Calculated properties

Bi1 In1 O6 Sb2 in #7 by WC (remark: doubtful: it includes the strain energy of another functional's geometry) → enthalpy of mixing ΔH_mix from the Pna21 end members BiSbO3 and InSbO3 20.52 meV atom⁻¹
Bi1 In3 O12 Sb4 in #1 by WC (remark: doubtful: it includes the strain energy of another functional's geometry) → enthalpy of mixing ΔH_mix from the Pna21 end members BiSbO3 and InSbO3 12.76 meV atom⁻¹